First-principles data

## MgNb15N20 (Cm, no. 8), spin polarisation off
DFT (r2SCAN) results
ΔHf: -1.22 eV atom⁻¹

## CuRuO4 (Pnc2)
DFT (r2SCAN) results
ΔHf: -0.85 eV atom⁻¹

## huntite-type neodymium gallium borate
hybrid DFT (HSE06) results
ΔHf: -2.47 eV atom⁻¹

## Ca3AlAs3 (Pnma)
DFT (r2SCAN) results
ΔHf: -1.27 eV atom⁻¹

## Bi2MnTe4 (manganese bismuth telluride) (R-3m, no. 166)
vdW-DF-cx results
ΔHf: -0.16 eV atom⁻¹

## Ag3VO4 (C2/c)
DFT (r2SCAN) results
ΔHf: -1.26 eV atom⁻¹

## MoCoPt2 (P4/mmm, no. 123)
DFT (r2SCAN) results
ΔHf: -0.09 eV atom⁻¹

## AgIrS2 (R-3m, no. 166)
DFT (r2SCAN) results
ΔHf: -0.40 eV atom⁻¹

## Cu (copper)
r²SCAN+rVV10 results
ΔHf: 0.00 eV atom⁻¹

## Ba2La2O5 (C2/m, no. 12)
DFT (r2SCAN) results
ΔHf: -3.27 eV atom⁻¹

## La4SiTe3 (I4/mmm, no. 139)
r²SCAN+rVV10 results
ΔHf: -1.62 eV atom⁻¹

## Li5Ti3O8 (R-3m, no. 166)
DFT (r2SCAN) results
ΔHf: -2.85 eV atom⁻¹